| compound | system | theory | result |
|---|---|---|---|
| first transition state in the aqueous cleavage of the Si-H bond of Si(SiH3)F2-H (a cluster model of silicon) by HF with H3O⁺ | 3 further explicit waters, etchant at 1 mol/L, its parts already together, associative path; at this point: Si-F forms and H transfer | ωB97M-V/SMD//B3LYP-D4 | WBI of the Si–H bond to the leaving group 0.88; q_IAO(central Si) 1.32 e; IAO charge on the leaving H -0.19 e; WBI(Si–F, forming) 0.17 |
| transition state in the aqueous oxidation of the Si-H bond of Si(SiH3)(SnH3)(OH)-H (a cluster model of SiGeSn) by H2O2 | 3 further explicit waters, etchant at 1 mol/L, one-step oxidation; at this point: Si-O forms, H-O forms, Si-H breaks and O-O breaks | ωB97M-V/SMD//B3LYP-D4 | WBI of the Si–H bond to the leaving group 0.72; q_IAO(central Si) 0.81 e; IAO charge on the leaving H -0.14 e; WBI(Si–O, forming) 0.43 |
| intermediate in the aqueous oxidation of the Si-H bond of SiH(SiH3)2-H (a cluster model of silicon) by HO2⁻ | 2 further explicit waters, etchant at 1 mol/L, multistep oxidation; at this point: adduct | ωB97M-V/SMD//B3LYP-D4 | WBI of the Si–H bond to the leaving group 0.90; q_IAO(central Si) 0.41 e; IAO charge on the leaving H -0.17 e; Wiberg index of the Si–O bond just formed 0.36 |
| first transition state in the aqueous cleavage of the Si-H bond of Si-H at a corner of a ten-atom cage cut from silicon and capped with H, as on a (111) face (a cluster model of silicon) by OH⁻ with N(CH3)4⁺ | 3 further explicit waters, etchant at 1 mol/L, its parts already together, associative path; at this point: Si-O forms | ωB97M-V/SMD//B3LYP-D4 | WBI of the Si–H bond to the leaving group 0.94; q_IAO(central Si) 0.17 e; IAO charge on the leaving H -0.10 e; WBI(Si–O, forming) 0.11 |